Formula  Symmetry  Method  Result
ScPd2Zn3  P6/mmm  vdW-DF-C09  density of states within about 0.2 eV of the Fermi energy 0.550 states/eV per atom
In2Al2AsSb3  R3m  MACE-MPA-0 (machine-learned potential)  incompressibility 45 GPa